| formula | space group | method | volume per atom [Å^3/atom] |
|---|---|---|---|
| TiSnTe4 | P3m1 | LDA | 28.3 |